Formula & Symmetry & Method & G [GPa] & Tensile modulus [GPa] & ν & Mass density [g/cc] & B [GPa] & Ranganathan–Ostoja-Starzewski anisotropy index \\
\hline
orthorhombic WTa5 & No. 65 & r2SCAN & 68.4 & 186 & 0.36 & 17.1 & 217 & 0.04 \\